First-principles data

Crystal & Space group & Functional & Remark & Result \\
\hline
BaCaMgSn$_{2}$ & #119 & r2SCAN meta-GGA & - & plasma frequency 1.36 eV; rms Fermi velocity 3.37 ×10⁵ m/s; resistivity times mean free path 93.2 ×10⁻¹⁶ Ω m²; lowest plasma frequency 1.19 eV; highest plasma frequency 1.44 eV; resistivity times mean free path along best axis 83.3 ×10⁻¹⁶ Ω m² \\
Rh$_{2}$RuTi & #123 & r2SCAN meta-GGA & - & plasma frequency 6.48 eV; rms Fermi velocity 4.48 ×10⁵ m/s; resistivity times mean free path 5.87 ×10⁻¹⁶ Ω m²; lowest plasma frequency 6.24 eV; highest plasma frequency 6.94 eV; resistivity times mean free path along best axis 5.45 ×10⁻¹⁶ Ω m² \\
KNaTlCl3 & P21/m & r2SCAN+rVV10 & - & formation energy -1.8 eV per atom \\
BaF$_{12}$V$_{4}$ & #139 & r2SCAN+U & - & formation energy -3.3 eV per atom \\
Co$_{5}$FeGa$_{4}$ & #123 & r2SCAN meta-GGA & - & permittivity at 633 nm (ε1) 4.9; permittivity at 633 nm (ε2) 21 \\
Al$_{2}$Cl$_{8}$GaIn & #164 & r2SCAN+rVV10 & - & energy above hull 76 meV/atom; cohesive energy 3.48 eV/atom; density 2.16 g/cm³ \\
F$_{5}$O$_{2}$Ta & #44 & HSE06 hybrid DFT & - & theoretical least direct gap 4.86 eV; theoretical band gap with spin-orbit coupling 4.73 eV \\
F$_{6}$NbV & #225 & r2SCAN+U & - & mean Bader basin volume (Nb) 10.6 Å³; mean Bader basin volume (V) 10.0 Å³; mean Bader basin volume (F) 16.0 Å³ \\
C$_{12}$H$_{11}$F$_{3}$N$_{6}$ & #2 & r2SCAN+rVV10 & - & nearest neighbours (C–H) 1.08 Å; nearest neighbours (C–N) 1.16 Å; nearest neighbours (C–F) 1.34 Å \\
ZrTaNi2 & Amm2 & r2SCAN meta-GGA & - & elastic constant (C44) 6.1 GPa; elastic constant (C55) 112 GPa; elastic constant (C66) 84.2 GPa \\
B$_{18}$La$_{2}$Sr & #123 & r2SCAN meta-GGA & - & colour CIELAB (L*) 55; colour CIELAB (a*) -10; colour CIELAB (b*) -7; colour CIELAB (C*) 12 \\
In$_{2}$O$_{2}$Y$_{5}$ & #74 & r2SCAN meta-GGA & metallic, and in good metals electrons carry most of the heat & bulk over shear modulus 2.10; longitudinal sound speed 4.69 km/s; transverse sound speed 2.53 km/s; mean sound speed 2.83 km/s; Debye temperature 293 K; minimum lattice thermal conductivity 0.66 W/(m K) \\
C2H5AgN2O5 & P21 & HSE06 hybrid DFT & - & theoretical least direct gap 4.53 eV; theoretical band gap with spin-orbit coupling 4.11 eV \\
Au$_{4}$Cu$_{15}$Mn & #123 & r2SCAN meta-GGA & - & states at the Fermi level per eV per atom of its element (Mn 3d) 0.45; states at the Fermi level per eV per atom of its element (Cu 3d) 0.099; states at the Fermi level per eV per atom of its element (Au 5d) 0.074 \\
Cl$_{8}$Ga$_{3}$K & #12 & r2SCAN+rVV10 & - & band centre from the valence band top (filled shells, Cl 3p) -1.92 eV \\
Pt$_{2}$SiSr$_{2}$ & #15 & r2SCAN meta-GGA & - & mean interband ε2 from 800 to 2500 nm 23 \\
Ga$_{3}$Ir$_{4}$La$_{2}$Zn & #115 & r2SCAN meta-GGA & - & colour CIELAB (L*) 79; colour CIELAB (a*) 0.00; colour CIELAB (b*) -2; colour CIELAB (C*) 2 \\
INpO$_{2}$ & #11 & r2SCAN+rVV10 & - & nearest neighbours (Np–O) 2.03 Å; nearest neighbours (Np–I) 3.15 Å \\
FrGdGeS$_{4}$ & #19 & r2SCAN+rVV10 & - & volume 28 Å³ per atom \\
NbVIr2Ge2 & Pm & r2SCAN shifted to the HSE06 gap & - & refractive index at long wavelengths 4.31; electronic permittivity 18.6; refractive index at 589 nm 6.37; birefringence at long wavelengths 0.020; birefringence at 589 nm 0.222; onset of direct absorption at 1 per μm 1.86 eV \\
AlIrNbNi & #119 & r2SCAN meta-GGA & - & mean interband ε2 from 800 to 2500 nm 26 \\
Ca3Rh4P4 & I-43m & r2SCAN meta-GGA & - & mean Bader basin volume (Ca) 13.7 Å³; mean Bader basin volume (Rh) 19.1 Å³; mean Bader basin volume (P) 19.8 Å³ \\
ScMnRh2 & P4/mmm & r2SCAN meta-GGA & - & log moment slope with log volume 0.41; hydrostatic bulk modulus 159 GPa \\
Zn2Si2As3P & C2 & r2SCAN meta-GGA & - & bulk modulus 81 GPa \\
CsCuCdO2 & P2/c & HSE06 hybrid DFT & - & theoretical band gap 2.8 eV \\
Fe4CoSi & P4/mmm & r2SCAN meta-GGA & - & formation energy -0.2 eV per atom \\
AgCl$_{6}$MnSr & #163 & r2SCAN+U+rVV10 & - & volume 25 Å³ per atom \\
C15 LaRh2 & Fd-3m & r2SCAN meta-GGA & - & plasma frequency 3.69 eV; rms Fermi velocity 4.83 ×10⁵ m/s; resistivity times mean free path 17.9 ×10⁻¹⁶ Ω m² \\
Ni$_{3}$PdPt$_{3}$ & #148 & r2SCAN meta-GGA & - & mean Bader charge (Ni) 0.35 e; mean Bader charge (Pd) -0.07 e; mean Bader charge (Pt) -0.33 e \\
As$_{2}$Cu$_{2}$Se$_{5}$ & #12 & r2SCAN+rVV10 & - & elastic constant (C46) -2.5 GPa \\
Ta6NbMo2 & C2/m & r2SCAN meta-GGA & - & resistivity times mean free path along worst axis 12.7 ×10⁻¹⁶ Ω m² \\
Ni6GeAs & P4/mmm & r2SCAN meta-GGA & metallic, and in good metals electrons carry most of the heat & electronic thermal conductivity by Wiedemann Franz at 300 K 23 W/(m K); bulk over shear modulus 2.45; longitudinal sound speed 5.89 km/s; transverse sound speed 3.03 km/s; mean sound speed 3.39 km/s; Debye temperature 453 K; minimum lattice thermal conductivity 1.3 W/(m K) \\